DFT results

- tetragonal RuTiCa<sub>2</sub>O<sub>6</sub> (P4/mmm): SevenNet-l3i5 (machine-learned potential) volume 11.9 Å³ per atom
- (1 0 0) orthorhombic SiGe surface (Iba2), d<sub>slab</sub> = 10.2 Å, hydrogen termination: DFT (PBEsol) ionization potential 4.09 eV
- orthorhombic Si<sub>2</sub>SnGe (Pmm2), Sb<sub>Si</sub> (next to 4 Sn), 1-in-12 replacement: DFT (r2SCAN) (remark: doubtful) substitution energy 0.55 eV
- AuIn4 (Ccce): DFT (PBE) lattice constant a 6.399 Å, lattice constant b 12.35 Å, lattice constant c 6.510 Å, density 8.470 g/cm³, mean distance to the nearest neighbour 2.894 Å, shortest distance between two atoms 2.894 Å
- (11-20) hexagonal CaKCO<sub>3</sub>F surface (P-6m2), 12.7 Å thick: hybrid DFT (HSE06) calculated band gap 5.62 eV
- rock salt europous oxide, V<sub>Eu</sub><sup>0</sup>, 32 atoms/cell: DFT (PBEsol) mean outward shift of the defect site's first shell of neighbours 0.147 Å, largest shift of a host atom 0.147 Å
- orthorhombic SiCO<sub>4</sub> (C222<sub>1</sub>): SevenNet-0+D3(BJ) (machine-learned potential) shear modulus (Hill average) 58.20 GPa, Young's modulus (Hill average) 128.0 GPa
- cubic CdAg<sub>2</sub>Mg (Fm-3m), Cd<sub>Mg</sub><sup>0</sup>, 32 atoms/cell: DFT (r2SCAN) density of states within about 0.4 eV of the Fermi level 0.267 states/eV per atom